Computed values

[r2SCAN+rVV10] I4/mmm In(001) on Fm-3m KCl(100) (remark: this method failed a lab check: work of separation): work of separation (WoS) = 0.227 J m-2